Simulation summary

Compound, Symmetry, Method, Result
YMg2Cd, F-43m, DFT-r2SCAN, phonon-limited resistivity at 300 K 14 μΩ cm
Ba2CdGa, Fm-3m, DFT (LDA), density 5.92 g/cm³; states at Fermi level 0.69 per eV per atom